Simulation summary

[scalar-relativistic r²SCAN] single gas-phase pair of neutral Sr and Ir atoms, lowest electronic state found, relative to the separate atoms (remark: not checked against measurements): E_int at R = 0.35 Å = 9906.5 eV, E_int at R = 0.4 Å = 6818.1 eV, E_int at R = 0.45 Å = 4795.3 eV, E_int at R = 0.5 Å = 3396.9 eV, E_int at R = 0.6 Å = 1803.7 eV, E_int at R = 0.7 Å = 1037.8 eV
[scalar-relativistic MP2] single gas-phase pair of neutral Be and Ne atoms, lowest electronic state found, relative to the separate atoms (remark: not checked against measurements): E_int at R = 2 Å = 0.672 eV, E_int at R = 2.2 Å = 0.434 eV, E_int at R = 2.4 Å = 0.268 eV, E_int at R = 2.6 Å = 0.158 eV, E_int at R = 2.8 Å = 0.090 eV, E_int at R = 3 Å = 0.048 eV
[scalar-relativistic CCSD(T)] single gas-phase pair of neutral Mg and Ca atoms, lowest electronic state found, relative to the separate atoms (remark: not checked against measurements): E_int at R = 0.125 Å = 11918.7 eV, E_int at R = 0.15 Å = 8693.0 eV, E_int at R = 0.2 Å = 5013.4 eV, E_int at R = 0.25 Å = 3144.1 eV, E_int at R = 0.3 Å = 2124.2 eV, E_int at R = 0.35 Å = 1527.4 eV
[scalar-relativistic PBE0] single gas-phase pair of neutral Ag and Bi atoms, lowest electronic state found, relative to the separate atoms (remark: not checked against measurements; lacks spin-orbit coupling, which matters here): E_int at R = 2 Å = 2.770 eV, E_int at R = 2.2 Å = -0.013 eV, E_int at R = 2.4 Å = -1.125 eV
[scalar-relativistic r²SCAN] single gas-phase pair of neutral Ba and Lu atoms, lowest electronic state found, relative to the separate atoms (remark: not checked against measurements): E_int at R = 0.9 Å = 466.4 eV, E_int at R = 1 Å = 299.1 eV, E_int at R = 1.1 Å = 195.5 eV, E_int at R = 1.2 Å = 130.4 eV, E_int at R = 1.3 Å = 87.99 eV, E_int at R = 1.4 Å = 59.66 eV
[scalar-relativistic PBE0] single gas-phase pair of neutral Al and Ar atoms, lowest electronic state found, relative to the separate atoms (remark: not checked against measurements): E_int at R = 0.125 Å = 11705.9 eV, E_int at R = 0.15 Å = 8556.4 eV, E_int at R = 0.2 Å = 4954.7 eV, E_int at R = 0.25 Å = 3115.0 eV, E_int at R = 0.3 Å = 2106.3 eV, E_int at R = 0.35 Å = 1518.4 eV
[scalar-relativistic PBE0] single gas-phase pair of neutral Fe and Tl atoms, lowest electronic state found, relative to the separate atoms (remark: not checked against measurements): E_int at R = 0.35 Å = 7551.7 eV, E_int at R = 0.4 Å = 5142.5 eV, E_int at R = 0.45 Å = 3629.0 eV, E_int at R = 0.5 Å = 2626.6 eV, E_int at R = 0.6 Å = 1412.9 eV, E_int at R = 0.7 Å = 784.9 eV
[scalar-relativistic MP2] single gas-phase pair of neutral Ru and Pb atoms, lowest electronic state found, relative to the separate atoms (remark: not checked against measurements; lacks spin-orbit coupling, which matters here; less sure, as one determinant describes the pair poorly; far from CCSD(T), as second order isn't enough): E_int at R = 2.2 Å = -4.016 eV
[scalar-relativistic MP2] an isolated pair of neutral Fe and Lu atoms, lowest electronic state found, relative to the separate atoms (remark: not checked against measurements; less sure, as one determinant describes the pair poorly; far from CCSD(T), as second order isn't enough): E_int at R = 1.4 Å = 8.099 eV, E_int at R = 1.5 Å = 3.244 eV, E_int at R = 1.6 Å = 2.394 eV, E_int at R = 2 Å = 1.352 eV
[scalar-relativistic r²SCAN] single gas-phase pair of neutral Ta and Os atoms, lowest electronic state found, relative to the separate atoms (remark: not checked against measurements): E_int at R = 0.45 Å = 7329.2 eV, E_int at R = 0.5 Å = 5150.2 eV, E_int at R = 0.6 Å = 2598.9 eV, E_int at R = 0.7 Å = 1401.9 eV, E_int at R = 0.8 Å = 790.3 eV, E_int at R = 0.9 Å = 456.5 eV
[scalar-relativistic ωB97M-V] single gas-phase pair of neutral Te and Xe atoms, lowest electronic state found, relative to the separate atoms (remark: not checked against measurements): E_int at R = 0.8 Å = 805.2 eV, E_int at R = 0.9 Å = 517.9 eV, E_int at R = 1 Å = 336.4 eV, E_int at R = 1.1 Å = 224.4 eV, E_int at R = 1.2 Å = 153.8 eV, E_int at R = 1.3 Å = 107.4 eV
[scalar-relativistic Hartree-Fock] single gas-phase pair of neutral O and Cd atoms, lowest electronic state found, relative to the separate atoms (remark: not checked against measurements): E_int at R = 0.2 Å = 7270.7 eV, E_int at R = 0.25 Å = 4503.5 eV, E_int at R = 0.3 Å = 2941.0 eV, E_int at R = 0.35 Å = 2022.3 eV, E_int at R = 0.4 Å = 1450.3 eV, E_int at R = 0.45 Å = 1062.9 eV
[scalar-relativistic LDA] single gas-phase pair of neutral Kr and Sb atoms, lowest electronic state found, relative to the separate atoms (remark: not checked against measurements): E_int at R = 2.2 Å = 2.596 eV, E_int at R = 2.4 Å = 1.450 eV, E_int at R = 2.6 Å = 1.012 eV, E_int at R = 2.8 Å = 0.523 eV, E_int at R = 3 Å = 0.215 eV, E_int at R = 3.25 Å = 0.034 eV
[scalar-relativistic r²SCAN] single gas-phase pair of neutral K and Mn atoms, lowest electronic state found, relative to the separate atoms (remark: not checked against measurements): E_int at R = 0.5 Å = 926.9 eV, E_int at R = 0.6 Å = 532.0 eV, E_int at R = 0.7 Å = 294.3 eV, E_int at R = 0.8 Å = 171.0 eV, E_int at R = 0.9 Å = 108.5 eV, E_int at R = 1 Å = 71.53 eV
[scalar-relativistic ωB97M-V] an isolated pair of neutral Ne and Cs atoms, lowest electronic state found, relative to the separate atoms (remark: not checked against measurements): E_int at R = 3.25 Å = 0.037 eV
[scalar-relativistic LDA] an isolated pair of neutral Mg and Sb atoms, lowest electronic state found, relative to the separate atoms (remark: not checked against measurements): E_int at R = 2 Å = 1.244 eV, E_int at R = 2.2 Å = -0.247 eV, E_int at R = 2.4 Å = -0.826 eV, E_int at R = 2.6 Å = -0.915 eV